Simulation summary

According to r2SCAN+D3(BJ), YHBrI in P63mc has a theoretical energy band gap of 3.5 eV.
According to HSE06, KRhS₂ in #12 has a theoretical energy band gap of 2.3 eV.